Simulation summary

r2SCAN+rVV10 run on Si-rich a-SiN:H with 13 at.% H (Si₅₂N₅₆H₁₆ model), reaction Si-N + H2O → Si-OH + H-N of one molecule with one Si-N bond, at one 1.78 Å bond picked for a low transition state, with the attacked Si bonded to 3 N and 1 Si, and the leaving N to 3 Si at angles of 103° and 113° to the bond, in the product (remark: the glass is a bond-switching model) finished: Bader charge on the attacked Si atom = 2.54 e, Bader effective charge of the departing N atom = -2.00 e, net Bader charge on the reacting molecule's O = -1.45 e, Bader charge on the transferred H atom = 0.46 e